Calculated properties

the hexagonal NiSn (11$\bar{2}$0) surface (space group P6$_3$/mmc, hexagonal) (13.7 Å film) was studied in PBEsol, where its work function φ equals 4.6 eV. Within HSE06, the orthorhombic Zr$_3$Fe (100) surface (space group Cmcm, orthorhombic) (8.1 Å film) (remark: doubtful) is found to have a work function φ of 3.2 eV. the tetragonal TiPd (110) surface (space group P4/mmm, tetragonal) (3.9 Å film) was studied in r2SCAN+rVV10, where its work function φ equals 4.0 eV. The (110) surface of CaMgLaAg (space group P4mm) (5.3 Å film) was studied in PBEsol, where its work function φ equals 3.0 eV. the monoclinic Au$_9$Sn (100) surface (space group C2/m, monoclinic) (9.3 Å film) was studied in LDA, where its work function φ equals 5.0 eV. Within HSE06, a (100) slab of Tc$_2$P$_3$ (about 10 Å thick) is found to have a work function φ of 5.1 eV. Within r²SCAN, the tetragonal BaAu$_3$Si (100) surface (space group I4mm, tetragonal) (7.0 Å film) is found to have a work function φ of 3.5 eV. Within LDA, the orthorhombic Pd$_5$Te (100) surface (space group Cmmm, orthorhombic) (8.1 Å film) is found to have a work function φ of 5.1 eV. Within r2SCAN+SOC, the tetragonal PdAl$_4$Si (110) surface (space group I4$_1$/amd, tetragonal) (4.2 Å film) is found to have a work function φ of 4.5 eV. Within PBEsol+D3, the neutral Vac$_{\mathrm{Te}}$ defect in a sheet of TeSe$_2$ (36-atom cell) is found to have a work function φ of 5.8 eV. Within r²SCAN, the orthorhombic Co$_6$Ga$_5$Al (010) surface (space group Cmmm, orthorhombic) (6.0 Å film) is found to have a work function φ of 4.9 eV. The (110) surface of La5Se4S (space group I4/mmm) (6.0 Å film) was studied in r²SCAN, where its work function φ equals 2.6 eV. the orthorhombic Hf$_3$NiGe$_2$ (001) surface (space group Pnma, orthorhombic) (10.2 Å film) was studied in PBEsol, where its work function φ equals 4.2 eV. The (110) surface of K2RuBr6 (space group C2/m) (11.7 Å film) was studied in PBEsol, where its work function φ equals 5.6 eV. Within SOGGA, the tetragonal MgY$_8$S$_4$ (101) surface (space group I4/m, tetragonal) (7.3 Å film) is found to have a work function φ of 3.0 eV. Within r2SCAN+SOC, the tetragonal MgY$_2$S$_3$ (001) surface (space group I4/mmm, tetragonal) (8.2 Å film) is found to have a work function φ of 2.0 eV.